First-principles data

With DFT (r2SCAN), we obtain for Hg incorporated on the Ga sublattice (site 2 of 2) in rhombohedral Al3 B1 Ga2 N6 (R3) (substituted fraction x = 1/8) a ΔE_sub of 5.5 eV.

With DFT (PBEsol), we obtain for rhombohedral Ge2 O6 Sn1 Zn1 (R3) a near-Fermi-level density of states (DOS, window half-width ≈ 0.4 eV) of 0.131 states/eV per atom.

Calculations on a film with its surfaces parallel to the (110) planes of Fe4 Ge1 (thickness ≈ 9 Å) with HSEsol yield a computed bandgap of 0.0 eV.

Calculations on the (110) orthorhombic B2 Co3 Mn1 surface (Fmm2) (7.2 Å thick) with hybrid DFT (HSE06) (remark: doubtful: it includes the strain energy of another functional's geometry) yield a surface energy σ of 2.0 J/m².